Computed values

compound, symmetry, theory, result
HfZr3C2N2, Cmmm, PBE, volumetric mass density 8.384 g cm⁻³; average nearest-neighbour interatomic distance 2.309 Å; unit-cell parameter a 6.568 Å; b-axis lattice constant 9.266 Å; unit-cell parameter c 3.282 Å; average distance from N to its 6 nearest neighbors 2.320 Å
Mg3CdSnSiO8, R3m, PBEsol, volumetric mass density 4.927 g cm⁻³; average nearest-neighbour interatomic distance 1.890 Å; unit-cell parameter a 6.063 Å; unit-cell parameter c 14.62 Å; average distance from Mg to its 6 nearest neighbors 2.125 Å; average distance from Cd to its 6 nearest neighbors 2.232 Å
Na2MgCl4, Pbam, PBEsol, volumetric mass density 2.300 g cm⁻³; average nearest-neighbour interatomic distance 2.572 Å; unit-cell parameter a 6.872 Å; b-axis lattice constant 11.77 Å; unit-cell parameter c 3.786 Å; average distance from Mg to its 6 nearest neighbors 2.517 Å
BaSrTi2O6, Fm-3m, PBE, volumetric mass density 5.449 g cm⁻³; average nearest-neighbour interatomic distance 2.160 Å; unit-cell parameter a 7.979 Å; average distance from Sr to its 12 nearest neighbors 2.821 Å; average distance from Ba to its 12 nearest neighbors 2.821 Å
InGa4As4P, I-4, PBEsol, volumetric mass density 5.208 g cm⁻³; average nearest-neighbour interatomic distance 2.430 Å; unit-cell parameter a 9.002 Å; unit-cell parameter c 5.700 Å; average distance from As to its 4 nearest neighbors 2.492 Å; average distance from P to its 4 nearest neighbors 2.378 Å
W2HfSnS8, C2/m, PBEsol, volumetric mass density 6.120 g cm⁻³; average nearest-neighbour interatomic distance 2.430 Å; unit-cell parameter a 11.93 Å; b-axis lattice constant 6.583 Å; unit-cell parameter c 7.549 Å; β (conventional cell) 122.5 °
AlInO3, C2/m, PBE, volumetric mass density 5.161 g cm⁻³; average nearest-neighbour interatomic distance 1.855 Å; unit-cell parameter a 13.03 Å; b-axis lattice constant 3.196 Å; unit-cell parameter c 5.979 Å; β (conventional cell) 101.1 °
K2SeS2, Cmc2_1, PBEsol, volumetric mass density 2.770 g cm⁻³; average nearest-neighbour interatomic distance 2.633 Å; unit-cell parameter a 7.230 Å; b-axis lattice constant 10.05 Å; unit-cell parameter c 7.301 Å; average distance between each S atom and its closest neighbour 2.258 Å
CuAu-type InGaP2, -, PBEsol, volumetric mass density 4.522 g cm⁻³; average nearest-neighbour interatomic distance 2.417 Å; average distance from In to its 4 nearest neighbors 2.521 Å; average distance from Ga to its 4 nearest neighbors 2.381 Å
Al2HfO5, Cmcm, r2SCAN, volumetric mass density 5.912 g cm⁻³; average nearest-neighbour interatomic distance 1.876 Å; unit-cell parameter a 3.634 Å; b-axis lattice constant 9.504 Å; unit-cell parameter c 10.16 Å; average distance from Hf to its 6 nearest neighbors 2.071 Å
Bi2Sb2STe3Se2, Pm, PBE+D3(BJ), volumetric mass density 6.894 g cm⁻³; average nearest-neighbour interatomic distance 2.870 Å; unit-cell parameter a 7.250 Å; b-axis lattice constant 4.176 Å; unit-cell parameter c 10.15 Å; β (conventional cell) 104.6 °
Ga3Sc2AlPN5, P3, PBEsol, volumetric mass density 4.464 g cm⁻³; average nearest-neighbour interatomic distance 1.993 Å; unit-cell parameter a 5.869 Å; unit-cell parameter c 5.325 Å; average distance from N to its 4 nearest neighbors 2.000 Å; average distance from P to its 4 nearest neighbors 2.420 Å
Si2COS, Cc, PBE, volumetric mass density 2.390 g cm⁻³; average nearest-neighbour interatomic distance 1.798 Å; unit-cell parameter a 9.396 Å; b-axis lattice constant 6.252 Å; unit-cell parameter c 5.509 Å; β (conventional cell) 93.26 °
In2AlN3, Cmc2_1, PBE, volumetric mass density 5.893 g cm⁻³; average nearest-neighbour interatomic distance 2.039 Å; unit-cell parameter a 3.405 Å; b-axis lattice constant 17.92 Å; unit-cell parameter c 5.516 Å; average distance from Al to its 4 nearest neighbors 1.943 Å
LaYTaNbO8, C2, PBEsol, volumetric mass density 6.822 g cm⁻³; average nearest-neighbour interatomic distance 1.967 Å; unit-cell parameter a 7.067 Å; b-axis lattice constant 11.14 Å; unit-cell parameter c 5.084 Å; β (conventional cell) 130.0 °
HfGeSi2O8, Pmmm, PBE, volumetric mass density 6.165 g cm⁻³; average nearest-neighbour interatomic distance 1.862 Å; unit-cell parameter a 2.880 Å; b-axis lattice constant 6.374 Å; unit-cell parameter c 6.386 Å; average distance from Ge to its 6 nearest neighbors 1.903 Å